According to r2SCAN+rVV10, the reaction Si-O + HBr → Si-Br + H-O of one molecule with one Si-O bond in SiO$_2$ glass of ordinary density modelled by the bond-switching method (pre-reaction complex at a representative 1.6 Å Si–O bond, attacked Si coordinated by 4 O, leaving O by 2 Si at 155° to that bond) (remark: the glass is a bond-switching model) has a Si···O separation of the attacked centre and the leaving atom of 1.59 angstrom, a Si–Br distance (attacked atom to the molecule's Br) of 3.81 angstrom, a distance between the attacking molecule's bromine and the transferring hydrogen of 1.43 angstrom and a distance of the transferred hydrogen atom from the leaving oxygen atom of 2.92 angstrom. At the r2SCAN+rVV10 level, the reaction Si-O + HF → Si-F + H-O of one molecule with one Si-O bond in amorphous-phase Na$_2$Si$_2$O$_5$ (at one 1.57 Å bond picked for a low transition state, with the attacked Si bonded to 4 O, and the leaving O to 1 Si and 3 Na at angles of 99°, 101° and 116° to the bond, in the product) (remark: a learned potential made the glass; other bonds change too; the molecule falls apart with no barrier; the attacked bond doesn't fully break) shows a Si···O separation of the attacked centre and the leaving atom of 1.65 angstrom, a Si–F distance (attacked atom to the molecule's F) of 1.90 angstrom, a distance between the attacking molecule's fluorine and the transferring hydrogen of 3.35 angstrom and a distance of the transferred hydrogen atom from the leaving oxygen atom of 1.04 angstrom. At the r2SCAN+rVV10 level, the reaction Si-O + HCl → Si-Cl + H-O of one molecule with one Si-O bond in boron-doped amorphous silica (4 B per 15 Si, Si$_{30}$B$_8$O$_{72}$ supercell) (one 1.62 Å bond taken as typical, in a 151° Si–O–Si linkage with 4 O on the attacked Si and 2 Si on the leaving-group O, on reaching the transition state) (remark: the glass is a bond-switching model) shows a Si···O separation of the attacked centre and the leaving atom of 1.84 angstrom, a Si–Cl distance (attacked atom to the molecule's Cl) of 2.35 angstrom, a distance between the attacking molecule's chlorine and the transferring hydrogen of 1.77 angstrom and a distance of the transferred hydrogen atom from the leaving oxygen atom of 1.05 angstrom. At the r2SCAN+rVV10 level, the reaction Si-O + NH3 → Si-NH2 + H-O of one molecule with one Si-O bond in amorphous-phase HfSiO$_4$ (at one 1.59 Å bond picked for a low product, with the attacked Si bonded to 4 O, and the leaving O to 1 Si and 1 Hf at an angle of 103° to the bond, in the product) (remark: a learned potential made the glass; other bonds change too) shows a Si···O separation of the attacked centre and the leaving atom of 2.76 angstrom, a Si–N distance (attacked atom to the molecule's N) of 1.73 angstrom, a distance between the attacking molecule's nitrogen and the transferring hydrogen of 3.49 angstrom and a distance of the transferred hydrogen atom from the leaving oxygen atom of 0.97 angstrom. According to r2SCAN+rVV10, the reaction Si-O + NH3 → Si-NH2 + H-O of one molecule with one Si-O bond in amorphous-phase Hf$_2$Si$_2$O$_5$N$_2$ (at one 1.65 Å bond picked as typical, with the attacked Si bonded to 2 O and 2 N, and the leaving O to 1 Si and 2 Hf at angles of 85° and 133° to the bond, with the molecule beside it, before it reacts) (remark: a learned potential made the glass; other bonds change too) has a Si···O separation of the attacked centre and the leaving atom of 1.68 angstrom, a Si–N distance (attacked atom to the molecule's N) of 3.17 angstrom, a distance between the attacking molecule's nitrogen and the transferring hydrogen of 1.02 angstrom and a distance of the transferred hydrogen atom from the leaving oxygen atom of 2.39 angstrom. At the r2SCAN+rVV10 level, the reaction Si-O + H2S → Si-SH + H-O of one molecule with one Si-O bond in organosilicate glass (SiCOH) with one methyl group to each Si (modelled as Si22C22O33H66) (at one 1.63 Å bond picked for a low transition state, with the attacked Si bonded to 3 O and 1 C, and the leaving O to 2 Si at an angle of 132° to the bond, with the molecule beside it, before it reacts) (remark: the glass is a bond-switching model) shows a Si···O separation of the attacked centre and the leaving atom of 1.64 angstrom, a Si–S distance (attacked atom to the molecule's S) of 3.97 angstrom, a distance between the attacking molecule's sulfur and the transferring hydrogen of 1.35 angstrom and a distance of the transferred hydrogen atom from the leaving oxygen atom of 2.12 angstrom. According to r2SCAN+rVV10, the reaction Si-O + H2 → Si-H + H-O of one molecule with one Si-O bond in amorphous-phase Zn$_2$SiO$_4$ (at one 1.65 Å bond picked for a low product, with the attacked Si bonded to 4 O, and the leaving O to 1 Si and 2 Zn at angles of 91° and 111° to the bond, in the product) (remark: a learned potential made the glass; other bonds change too; reducing the cations instead may be far more favourable) has a Si···O separation of the attacked centre and the leaving atom of 3.15 angstrom, an interatomic distance from the attacked Si center to the attacking H of the reacting molecule of 1.46 angstrom, a H···H distance (attacking atom of the molecule to transferred atom) of 2.09 angstrom and a distance of the transferred hydrogen atom from the leaving oxygen atom of 0.98 angstrom. At the r2SCAN+rVV10 level, the reaction Si-O + HCl → Si-Cl + H-O of one molecule with one Si-O bond in amorphous-phase Si$_4$O$_5$N$_2$ (reactant complex at a single typical site: bond length 1.62 Å, Si under attack with 3 O and 1 N neighbors, departing O with 2 Si neighbors and a bond angle of 124°) (remark: a learned potential made the glass) shows a Si···O separation of the attacked centre and the leaving atom of 1.60 angstrom, a Si–Cl distance (attacked atom to the molecule's Cl) of 3.38 angstrom, a distance between the attacking molecule's chlorine and the transferring hydrogen of 1.36 angstrom and a distance of the transferred hydrogen atom from the leaving oxygen atom of 3.75 angstrom. At the r2SCAN+rVV10 level, the reaction Si-O + HCl → Si-Cl + H-O of one molecule with one Si-O bond in borophosphosilicate glass with a 3:2:14 molar ratio of boron to phosphorus to silicon (model composition Si$_{28}$B$_6$P$_4$O$_{75}$) (reaction product at one 1.61 Å bond chosen for a low-energy saddle point, where the attacked Si had 4 O neighbours and the leaving O had 2 Si, its other bond lying at 140° to this one) (remark: the glass is a bond-switching model; the attacked bond doesn't fully break) shows a Si···O separation of the attacked centre and the leaving atom of 1.76 angstrom, a Si–Cl distance (attacked atom to the molecule's Cl) of 2.41 angstrom, a distance between the attacking molecule's chlorine and the transferring hydrogen of 3.64 angstrom and a distance of the transferred hydrogen atom from the leaving oxygen atom of 1.10 angstrom.